First-principles data

formula & symmetry & case & theory & remark & result & measured \\
\hline
PtN2O2 & R-3m & +4.5% equibiaxial strain in (0001), other strain components zero & HSE06+D3 & - & mean nearest-neighbor separation 1.676 angstrom; shortest Pt–neighbor distance in the first coordination shell 2.059 angstrom; longest Pt–X distance (X = first-shell neighbor) 2.059 angstrom & - \\
Cr6AlGe & Pm-3 & at the lattice parameters of Mo6AlGe & PBEsol & without LO-TO splitting & highest Γ-point phonon frequency 285 cm-1 & - \\
Hf2AgCu & P4mm & - & PET-MAD-S 1.6 (machine-learned potential) & - & C44 76.23 GPa; Hill-averaged Poisson ratio 0.313; polycrystalline longitudinal sound velocity 3.968 km s⁻¹; polycrystalline shear wave velocity 2.070 km s⁻¹; Debye temperature derived from elastic moduli 262.9 K & - \\
defect stannite ZnIn2Se4 & - & - & r2SCAN & - & unit-cell edge length a 5.809 angstrom; unit-cell parameter c 11.44 angstrom; density 5.256 g/cm^3; mean nearest-neighbor separation 2.509 angstrom; average distance d_avg from In to the 4 nearest atoms 2.607 angstrom & a = 5.71, c = 11.449 Å (defect zincblende, MgIn2Te4 type); ZnIn2Se4 (defect chalcopyrite, I-4): density = 5.44 g/cm³ \\
SrAgGa & Imm2 & - & HSE06 & - & calculated electronic band gap 0.0 eV & - \\
Ag4TiTeS3 & Cm & - & r2SCAN & - & heat of formation -0.5 eV atom⁻¹ & - \\
Sc4Sb3S & Cmmm & - & MACE-MPA-0 (machine-learned potential) & - & K_0 64 GPa & - \\
MoPt4 & I4/m & - & r2SCAN & - & cell volume per atom 15 A^3/atom & - \\